We ran hybrid DFT (HSE06) on a Ru dopant on a Hf site in monoclinic hafnium oxide in P21/c, monoclinic (charge 0, spin 1, about C1 symmetry, nucleus: O with 3 Hf at 2.08 to 2.14 Å, 2.68 Å from the atom with the most spin) and found that its principal ¹⁷O hyperfine value (smallest in size) is -6.30 MHz, its principal ¹⁷O hyperfine value (middle in size) is -6.43 MHz, its principal ¹⁷O hyperfine value (largest in size) is -17.8 MHz and its core-polarization part of the isotropic ¹⁷O hyperfine coupling is 2.82 MHz. When a Se dopant on an O site in α-quartz silica (charge +1, spin 1/2, about C1 symmetry, nucleus: O with 2 Si at 1.62 Å, 3.12 Å from the atom with the most spin) is calculated with hybrid DFT (HSE06), the principal ¹⁷O hyperfine value (smallest in size) is -8.79 MHz, the principal ¹⁷O hyperfine value (middle in size) is -8.82 MHz, the principal ¹⁷O hyperfine value (largest in size) is -20.3 MHz and the core-polarization part of the isotropic ¹⁷O hyperfine coupling is 2.82 MHz. We ran hybrid DFT (HSE06) on a Fe dopant on a Ga site in β-gallium oxide in C2/m, monoclinic (charge 0, spin 5/2, on the Ga site with 6 O at a mean 2.00 Å, about Cs symmetry, nucleus: O with 3 Ga at 1.86 to 2.07 Å and 1 Fe at 2.12 Å, 2.12 Å from the atom with the most spin, mean of 2 alike) and found that its principal ¹⁷O hyperfine value (smallest in size) is -6.65 MHz, its principal ¹⁷O hyperfine value (middle in size) is -6.74 MHz, its principal ¹⁷O hyperfine value (largest in size) is -14.5 MHz and its core-polarization part of the isotropic ¹⁷O hyperfine coupling is 1.84 MHz. When interstitial O adjacent to interstitial O in alpha-alumina in R-3c, rhombohedral (charge +1, spin 1/2, about C1 symmetry, nucleus: O with 1 O at 1.39 Å and 2 Al at 1.80 to 1.83 Å, part of the defect, 2.14 Å from the atom with the most spin) is calculated with hybrid DFT (HSE06), the principal ¹⁷O hyperfine value (smallest in size) is 6.11 MHz, the principal ¹⁷O hyperfine value (middle in size) is 9.67 MHz, the principal ¹⁷O hyperfine value (largest in size) is -21.3 MHz and the core-polarization part of the isotropic ¹⁷O hyperfine coupling is 9.00 MHz.